Calculated properties

r2SCAN with half a core hole gives an O atom (neighbours Ga at 1.90 Å (which has 4 O), In at 2.24 Å (5 O), In at 2.25 Å (6 O), In at 2.37 Å (5 O)) in InGaZnO4 with an amorphous structure (undefected host, quenched structure no. 3, broadening width 1 eV, energies corrected to reproduce the experimental peak in ZnO) (remark: such values missed their lab check; a learned potential made the glass) an onset energy of the oxygen K-edge NEXAFS spectrum at the 0.25 Mb level of 531.77 eV, a centroid energy of the O K-edge absorption spectrum between 528 and 548 eV of 538.35 eV, a 1st peak energy in O K-XANES (of 3 peaks) of 534.0 eV, an O K-edge NEXAFS peak energy (2nd peak out of 3) of 538.5 eV and an oxygen K-edge NEXAFS peak position (3rd peak out of 3) of 545.6 eV.